I-42m Cu2CdSiTe4(001) on P-4m2 InGaSb2(001) [zincblende (100)]
functional: r²SCAN+rVV10 with HSE06 band edges
valence band offset E<sub>v</sub>(film) − E<sub>v</sub>(substrate): -1.12 eV
conduction band offset E<sub>c</sub>(film) − E<sub>c</sub>(substrate): -0.10 eV

C2/c SrAl4O7(100) on Pnnm OsAs2(010)
functional: r²SCAN+rVV10 with HSE06 band edges
valence band offset E<sub>v</sub>(film) − E<sub>v</sub>(substrate): -1.45 eV
conduction band offset E<sub>c</sub>(film) − E<sub>c</sub>(substrate): 2.89 eV

Sr<sub>3</sub>GaN<sub>3</sub> (0001)/HfS<sub>2</sub> (0001)
functional: r²SCAN+rVV10 with HSE06 band edges
valence band offset E<sub>v</sub>(film) − E<sub>v</sub>(substrate): 1.25 eV
conduction band offset E<sub>c</sub>(film) − E<sub>c</sub>(substrate): 0.82 eV

MgGeP<sub>2</sub> (100)/Si<sub>3</sub>Ge (110) [diamond structure (100)], fit 3
functional: r²SCAN+rVV10 with dielectric-dependent hybrid r²SCAN band edges
remark: not checked against measurements
valence band offset E<sub>v</sub>(film) − E<sub>v</sub>(substrate): -0.73 eV
conduction band offset E<sub>c</sub>(film) − E<sub>c</sub>(substrate): 0.74 eV

Sr<sub>2</sub>B<sub>2</sub>O<sub>5</sub> (101)/ScAlO<sub>3</sub> (001)
functional: r²SCAN+rVV10 with HSE06 band edges
valence band offset E<sub>v</sub>(film) − E<sub>v</sub>(substrate): -0.60 eV
conduction band offset E<sub>c</sub>(film) − E<sub>c</sub>(substrate): -0.97 eV

CuInTe<sub>2</sub> (103)/AgInSe<sub>2</sub> (103)
functional: r²SCAN+rVV10
remark: not checked against measurements
valence band offset E<sub>v</sub>(film) − E<sub>v</sub>(substrate): 0.70 eV
conduction band offset E<sub>c</sub>(film) − E<sub>c</sub>(substrate): 0.65 eV

AgAlTe<sub>2</sub> (103)/AgGaTe<sub>2</sub> (103), fit 3
functional: r²SCAN+rVV10
remark: not checked against measurements
valence band offset E<sub>v</sub>(film) − E<sub>v</sub>(substrate): -0.26 eV
conduction band offset E<sub>c</sub>(film) − E<sub>c</sub>(substrate): 0.71 eV

BeTe (110)/InS (010)
functional: r²SCAN+rVV10 with HSE06 band edges
valence band offset E<sub>v</sub>(film) − E<sub>v</sub>(substrate): 0.61 eV
conduction band offset E<sub>c</sub>(film) − E<sub>c</sub>(substrate): 1.11 eV